Calculated properties

| Formula | Symmetry | Case | Method | Remark | Formation energy [eV/atom] | measured |
|---|---|---|---|---|---|---|
| tetragonal rutile SnO2 | - | - | r2SCAN | - | -1.9 | formation enthalpy -581 kJ/mol, or -2.01 eV/atom (cassiterite, 298 K) |
| ordered Ga0.75In0.25N | P3m1, #156 | - | r2SCAN | - | -0.5 | - |
| BeCd3Se2Te2 | P3m1 | - | AM05 | - | -0.3 | - |
| Co2 Cu1 | I4/mcm, #140 | - | PBE | - | 0.4 | - |
| Ni5AuZn6 | Pmmm | - | r2SCAN | doubtful: it includes the strain energy of another functional's geometry | -0.2 | - |
| N1 Zr1 | P63/mmc, #194 | starting model isostructural with NiAs | PBE | doubtful: it includes the strain energy of another functional's geometry | -1.4 | N1 Zr1 (B1, Fm-3m): formation enthalpy -365.5 kJ/mol |
| Ge4 Si3 Zr1 | P3m1, #156 | - | LDA | doubtful: it includes the strain energy of another functional's geometry | 0.2 | - |
| Hf1 O8 Si3 | C222, #21 | - | SevenNet-l3i5 (machine-learned potential) | - | -2.7 | - |